Calculated properties

formula	space group	method	electron effective mass [m_e]
OsCl2F2	Cmmm, no. 65	r2SCAN+rVV10	5.00
Li3Sc2VO6	P-1	r2SCAN+U	3.10
MnCr2O4 (manganese chromite)	Fd-3m, no. 227	r2SCAN+U	1.00
LiTlAl2Br8	P-3	r2SCAN+rVV10	1.60
NaMg4Os2H13	P63/mmc, no. 194	r²SCAN	0.95
BaVOF4	Pca21, no. 29	r2SCAN+U	5.50
LiC4PN4F2	Pbcm, no. 57	r²SCAN	3.70
EuSbO2Br	Cmcm, no. 63	r²SCAN	0.66